{"formula": "trigonal Fe₅Co", "sg": "P3̄m1, #164", "case": "(112̄0) face, 5.9 Å thin film", "xc": "vdW-DF2", "electronic density of states near the Fermi level (within about 0.2 eV) [states/eV per atom]": 1.142, "spin polarisation near the Fermi level [%]": -20.01, "largest local magnetic moment (spin contribution) [μ_B]": 2.560}
{"formula": "Ca₂Pt₂Cd", "case": "(010)-cut slab, approximately 9 Å thick", "xc": "HSE06 hybrid DFT", "electronic density of states near the Fermi level (within about 0.2 eV) [states/eV per atom]": 0.263}
{"formula": "monoclinic ScHf₃Te₈", "sg": "C2/m, #12", "case": "2D sheet, 1L", "xc": "DFT-LDA", "electronic density of states near the Fermi level (within about 0.2 eV) [states/eV per atom]": 0.216}
{"formula": "monoclinic Ti₄W", "sg": "P2₁/m, #11", "case": "(010) face, 9.1 Å thin film", "xc": "r2SCAN meta-GGA", "electronic density of states near the Fermi level (within about 0.2 eV) [states/eV per atom]": 1.416}
{"formula": "SrPd2Si2", "sg": "I4/mmm", "case": "(100) surface, 8.5 Å film", "xc": "HSEsol", "electronic density of states near the Fermi level (within about 0.2 eV) [states/eV per atom]": 0.470}
{"formula": "SrCaSi4", "sg": "P-3m1", "xc": "r2SCAN meta-GGA", "electronic density of states near the Fermi level (within about 0.2 eV) [states/eV per atom]": 0.158}
{"formula": "tetragonal La₃Si₂C₂", "sg": "I4/mmm, #139", "case": "(100) face, 3.8 Å thin film", "xc": "r2SCAN meta-GGA", "electronic density of states near the Fermi level (within about 0.2 eV) [states/eV per atom]": 0.767}
{"formula": "V5MoFe4", "sg": "P4/mmm", "case": "(110) surface, 6.2 Å film", "xc": "vdW-DF2", "remark": "doubtful", "electronic density of states near the Fermi level (within about 0.2 eV) [states/eV per atom]": 1.335, "spin polarisation near the Fermi level [%]": 2.16, "largest local magnetic moment (spin contribution) [μ_B]": 1.370}
{"formula": "Hf5In3", "case": "(110) film, about 11 Å thick ({100} on the underlying cubic axes), with Sn for the outermost In", "xc": "DFT (PBEsol)", "electronic density of states near the Fermi level (within about 0.2 eV) [states/eV per atom]": 0.922}
{"formula": "tetragonal YAgCu", "sg": "I4mm, #107", "case": "(110) face, 12.5 Å thin film", "xc": "DFT (PBEsol)", "electronic density of states near the Fermi level (within about 0.2 eV) [states/eV per atom]": 0.579}
{"formula": "Mg6Bi2N", "sg": "Fm-3m", "case": "(111) surface, 20.8 Å film", "xc": "HSE06 hybrid DFT", "electronic density of states near the Fermi level (within about 0.2 eV) [states/eV per atom]": 0.155}
{"formula": "tetragonal Ti₃FeIr₂", "sg": "P4/mmm, #123", "xc": "DFT-LDA", "electronic density of states near the Fermi level (within about 0.2 eV) [states/eV per atom]": 0.824}
{"formula": "hexagonal Pd₂Sn", "sg": "P6̄2m, #189", "case": "(101̄0) face, 12.8 Å thin film", "xc": "BEEF-vdW", "electronic density of states near the Fermi level (within about 0.2 eV) [states/eV per atom]": 0.315}
{"formula": "tetragonal Ti₂Al₃", "sg": "P4/m, #83", "case": "(110) face, 13.3 Å thin film", "xc": "HSEsol", "electronic density of states near the Fermi level (within about 0.2 eV) [states/eV per atom]": 0.557}
{"formula": "orthorhombic Sc₄O", "sg": "Cmce, #64", "case": "(110) face, 5.6 Å thin film", "xc": "DFT (PBEsol)", "electronic density of states near the Fermi level (within about 0.2 eV) [states/eV per atom]": 1.783}
{"formula": "RuPdGa2", "case": "(110) film, about 9 Å thick", "xc": "rev-vdW-DF2", "electronic density of states near the Fermi level (within about 0.2 eV) [states/eV per atom]": 0.487}
{"formula": "La4RuAu", "sg": "C2/c", "case": "(110) surface, 13.9 Å film", "xc": "SG4", "electronic density of states near the Fermi level (within about 0.2 eV) [states/eV per atom]": 1.087}
{"formula": "TiTa2Mo", "sg": "Immm", "case": "(010) surface, 6.9 Å film", "xc": "HSE06 hybrid DFT", "electronic density of states near the Fermi level (within about 0.2 eV) [states/eV per atom]": 0.882}
{"formula": "hexagonal TiRhP", "sg": "P6̄2m, #189", "case": "(101̄0) face, 10.8 Å thin film", "xc": "HSE06 hybrid DFT", "electronic density of states near the Fermi level (within about 0.2 eV) [states/eV per atom]": 0.459}
{"formula": "monoclinic Ni₃Si₄", "sg": "C2/m, #12", "case": "(001) face, 9.0 Å thin film", "xc": "HISS", "electronic density of states near the Fermi level (within about 0.2 eV) [states/eV per atom]": 0.170}
{"formula": "tetragonal WRh₂", "sg": "I4₁/amd, #141", "case": "(101) face, 7.6 Å thin film", "xc": "BEEF-vdW", "electronic density of states near the Fermi level (within about 0.2 eV) [states/eV per atom]": 0.918}
{"formula": "orthorhombic HfCoSi", "sg": "Pnma, #62", "case": "(010) face, 9.5 Å thin film", "xc": "HSE06 hybrid DFT", "electronic density of states near the Fermi level (within about 0.2 eV) [states/eV per atom]": 0.351}
{"formula": "rhombohedral CoPt₃Cu₃", "sg": "R3m, #160", "xc": "r2SCAN meta-GGA", "electronic density of states near the Fermi level (within about 0.2 eV) [states/eV per atom]": 0.730, "spin polarisation near the Fermi level [%]": -15.43, "largest local magnetic moment (spin contribution) [μ_B]": 2.035}
{"formula": "tetragonal CrAl₈", "sg": "I4/mmm, #139", "xc": "DFT (PBEsol)", "electronic density of states near the Fermi level (within about 0.2 eV) [states/eV per atom]": 0.532, "spin polarisation near the Fermi level [%]": -1.55, "largest local magnetic moment (spin contribution) [μ_B]": 2.225}